DFT results

We ran r²SCAN on iron at an interstitial site in beta-N4Si3 (P6_3/m, hexagonal) (μ_tot(q = -1) = 3 μB, μ_tot(q = -2) = 2 μB, q = -1 in a metastable atomic configuration) (remark: a lower electronic state was found; from an extrapolated curve; such barriers missed their lab check, and real ones can be far lower) and found that its classical barrier for hole capture at charge state -2 (configuration-coordinate diagram) is 2.20 eV.
When an O atom (bonded to 3 Ga; 2.93 Å from the defect) at interstitial H (charge +1; as a hydroxyl; nearest metals Ga at 2.3 Å, Ga at 2.6 Å, Ga at 2.7 Å, Ga at 2.8 Å and Ga at 2.9 Å) in Ga2O3 in the amorphous phase is calculated with HSE06 on r2SCAN geometries (remark: such values missed their lab check; a learned potential made the glass; includes a lasting rearrangement of the glass; the sign means little, as η is near 1), the C_Q(¹⁷O) is 5.34 MHz.
When the gas-phase dissociation SiMe2(NH2)⁻ → SiMe2 + NH2⁻ is calculated with ωB97M-V//ωB97X-D3(BJ) (remark: not checked against measurements), the dissociation energy (T = 0 K) is 3.49 eV.
When a pair made of fluorine incorporated on the oxygen sublattice and fluorine incorporated on the oxygen sublattice in m-HfO2 (energetically preferred configuration in each charge state) is calculated with HSE (remark: the supercell may bias an open shell's anisotropy; not checked against measurements), the defect level E(0/-1) − E_v, hydrostatic strain with ΔV/V₀ = -1.5% is 5.525 eV, the defect level E(0/-1) − E_v, hydrostatic strain with ΔV/V₀ = +1.5% is 5.466 eV, the Fermi level above E_V at which the stable charge state changes between 0 and -1, with -2% biaxial strain in the (001) plane is 5.579 eV, the Fermi level above E_V at which the stable charge state changes between 0 and -1, with +2% biaxial strain in the (001) plane is 5.434 eV, the CTL (0/-1) referenced to the valence band edge at -1% strain, uniaxial loading along [100] is 5.536 eV and the CTL (0/-1) referenced to the valence band edge at +1% strain, uniaxial loading along [100] is 5.442 eV.
When hexagonal Laves phase Be2Re (structure optimized with r2SCAN) is calculated with GGA-PBEsol, the mean Fermi velocity v_F is 6.15 ×10⁵ m/s.
We ran rev-vdW-DF2//r2SCAN+rVV10 on the reaction Sc* + 3 F* + 3 Hacac(g) → Sc vacancy + Sc(acac)3(g) + 3 HF(g) at a top Sc atom (originally bonded to 5 F) on ScF3(100) at its fivefold site (1.62 nm² cell) (remark: r2SCAN+rVV10 missed its lab check on which materials etch; the vacancy's form may be peculiar to r2SCAN+rVV10) and found that its ΔE_rxn per atom removed (overall reaction) is 4.07 eV.
We ran r2SCAN+rVV10 on an S atom (bonded to 3 O and C) of intact adsorbed MeSO3H on O(2×1)/Mo(110) with threefold-hollow adsorption at θ_O = 0.5 (coverage = 0.89/nm2) (remark: at best metastable, as a reacted form is lower) and found that its shortest S-O bond distance is 1.42 Å, its maximum S–O bond length is 1.54 Å, its S–C bond length is 1.76 Å and its Δz above the uppermost heavy atom of the adsorbate-free surface is 2.4 Å.
We ran r²SCAN on a regular Si-Si bond site in the near-interface region of Si(001) with a nitrided SiO2 dielectric (1.2 Å into the Si from interface 1, total charge 0, reaction: Si-Si + HF → Si-F + H-Si) (remark: one path at one site in one model; not checked against measurements) and found that its E_a,fwd is 1.50 eV, its reverse barrier is 1.76 eV and its energy of the final state relative to the initial state is -0.27 eV.
We ran r2SCAN+rVV10 on single In atom on freestanding graphene with a divacancy whose 4 edge carbons each bind a single H (at its adsorption site) (remark: this method missed its lab check) and found that its out-of-plane distance from the centre plane of the sheet is 2.32 Å.
When an O atom (bonded to 2 In, 1 Ga and 1 Zn; 3.10 Å from the defect) at an O vacancy (charge +2; the missing O was bonded to 1 In and 2 Zn; nearest metals Zn at 2.2 Å, In at 2.6 Å, Zn at 2.9 Å, Zn at 3.2 Å and In at 3.2 Å) in a-In–Ga–Zn–O with cation ratio In:Ga:Zn = 3:1:2 is calculated with r²SCAN (remark: such values missed their lab check; a learned potential made the glass), the C_Q(¹⁷O) is -1.72 MHz and the EFG tensor asymmetry is 0.46.
When an O atom (bonded to 1 In and 3 Zn; 3.78 Å from the defect) at an O vacancy holding one H (charge +1; as H on metal; the missing O was bonded to 3 In and 1 Zn; nearest metals Zn at 2.0 Å, In at 2.1 Å, In at 2.2 Å, In at 2.7 Å and Zn at 2.8 Å) in In-Zn-O in the amorphous phase (In:Zn at. ratio 1:3) is calculated with r²SCAN (remark: such values missed their lab check; a learned potential made the glass), the C_Q(¹⁷O) is 2.25 MHz and the EFG tensor asymmetry is 0.39.
We ran LDA on orthorhombic HfO2 (Pbcn, nonpolar) doped with 3.12 cation% V and 1.56 anion% N (zero stress, one Hf31VO63N special quasirandom structure (SQS)) (remark: not checked against measurements) and found that its shortest lattice parameter of the pseudocubic cell is 4.872 Å, its middle pseudocubic lattice parameter is 5.131 Å and its pseudocubic long-axis length is 5.638 Å.
We ran HSE06 on r2SCAN geometries on an O atom (bonded to 1 In, 1 Ga and 2 Zn; 3.85 Å from the defect) at interstitial H (charge -1; as H on metal; nearest metals Zn at 1.7 Å, In at 1.9 Å, Zn at 2.6 Å, Ga at 2.8 Å and Ga at 3.0 Å) in amorphous InGaZnO4 (cooled at 270 K/ps) (remark: such values missed their lab check; a learned potential made the glass; usually not the lowest form at this charge) and found that its C_Q(¹⁷O) is 4.39 MHz.
We ran r²SCAN on an O atom (bonded to 4 In at 2.03 to 2.31 Å) in In2O3 in the amorphous phase (defect-free, melt-quenched sample 2) (remark: such values missed their lab check; a learned potential made the glass) and found that its C_Q(¹⁷O) is 2.00 MHz and its EFG tensor asymmetry is 0.70.
When the gas-phase protolysis PtCl2(CO)2 + HCOOH → Pt(HCOO)Cl(CO)2 + HCl is calculated with transition-state theory with Eckart tunneling on r2SCAN-D4//ωB97X-D3(BJ) (remark: the same calculation in ωB97M-V missed its lab check on rates), the log₁₀ of the second-order rate constant (cm³ molecule⁻¹ s⁻¹) in the infinite-pressure limit at 100 °C is -19.2, the log₁₀ of the second-order rate constant (cm³ molecule⁻¹ s⁻¹) in the infinite-pressure limit at 200 °C is -18.3, the log₁₀ of the second-order rate constant (cm³ molecule⁻¹ s⁻¹) in the infinite-pressure limit at 300 °C is -17.7 and the log₁₀ of the second-order rate constant (cm³ molecule⁻¹ s⁻¹) in the infinite-pressure limit at 400 °C is -17.2.
We ran r2SCAN+rVV10 on wurtzite GaN alloyed with B at 16.7% of the cation sites ((0001) film, in-plane biaxial strain -1%, a single quasi-random Ga40B8N48 configuration) (remark: this method missed its lab check) and found that its high-frequency dielectric constant perpendicular to the c axis is 5.28 and its electronic contribution-only relative permittivity ε_∞,33, 3 ∥ c is 5.62.
When the etch step I(g) → I (on its neighbour Si), with the surface's Si-Si parted (the first reaction of I• near the Si-Si chain bond of (*Si)(*SiH)2SiI) on Si(110), with one H on each top Si atom (1.25 nm² cell) is calculated with r2SCAN+rVV10 (remark: without the halogen atom's spin-orbit coupling), the ZPE correction to E_TS (referenced to separated reactants) is -0.04 eV, the zero-point correction to the adsorption energy before reaction is -0.05 eV and the zero-point energy correction to the reaction energy, from separated reactants to product is -0.01 eV.
When SiFI2/TaSi2(10-12) (Si-terminated) is calculated with rev-vdW-DF2 (remark: some starts fell apart, so it may be short-lived), the Bader charge on the adsorbate (net) is -0.43 e, the Δφ on adsorption at 1.53 nm² per adsorbate is 0.11 eV and the harmonic ν_max of the adsorbate is 798 cm-1.
We ran B3LYP-D4/C-PCM on the second transition state in the aqueous cleavage of the Si-O bond of Si(CH3)3-OSiH3 (a cluster model of a low-k organosilicate) by F⁻ (3 further explicit waters, etchant at 1 mol/L, associative path; at this point: Si-O breaks) and found that its Si(central)–O(leaving) bond length is 2.245 Å and its magnitude of the unstable-mode frequency is 78 cm-1.
When Ca/Si co-substituted wurtzite Al0.75Sc0.25N with cation-site fractions of 4.17% Ca and 4.17% Si (zero pressure, one Al32Sc12Si2Ca2N48 SQS, single-domain state) is calculated with GGA-PBEsol (remark: the same calculation in r2SCAN+rVV10 missed its lab check), the piezoelectric coefficient d33 is 18.0 pm/V, the piezoelectric coefficient d31 is -6.7 pm/V, the piezoelectric coefficient d15 is -3.4 pm/V and the effective d33,f of a film clamped by its substrate, along c is 10.37 pm/V.
We ran HSE06 on r2SCAN geometries on an O atom (bonded to 3 Ga; 2.86 Å from the defect) at an O vacancy (charge 0; the missing O was bonded to 2 Ga and 1 Zn; nearest metals Ga at 1.6 Å, Ga at 1.6 Å, Zn at 2.9 Å, Zn at 3.4 Å and Zn at 3.4 Å) in Ga-Zn-O in the amorphous phase (Ga:Zn at. ratio 1:2) (remark: such values missed their lab check; a learned potential made the glass; includes a lasting rearrangement of the glass) and found that its C_Q(¹⁷O) is 5.33 MHz.
When Cl⁺ fragment ion production via e⁻ + InClI2 → InI2 + Cl⁺ + 2e⁻ in the gas phase is calculated with ωB97M-V//ωB97X-D3(BJ) (remark: not checked against measurements), the thermochemical onset at 0 K is 16.63 eV.
When hexagonal BN (P6_3/mmc, hexagonal) (layered hexagonal structure, in tension along [0001], other stresses relaxed) is calculated with r2SCAN+rVV10, the strain energy at 15% tensile strain is 12.8 meV/atom, the strain energy at 17.5% tensile strain is 15.8 meV/atom and the strain energy at 20% tensile strain is 18.8 meV/atom.
When a pair made of magnesium incorporated on the zinc sublattice and a vacant zinc site in OZn (charge -1, spin 1/2, about Cs symmetry, nucleus: Zn with 4 O at 1.96 to 1.99 Å, 4.81 Å from the atom with the most spin, mean of 2 alike) is calculated with r2SCAN on HSE06 geometries (remark: the sign means little, as η is near 1), the ⁶⁷Zn quadrupolar coupling constant C_Q is -2.85 MHz.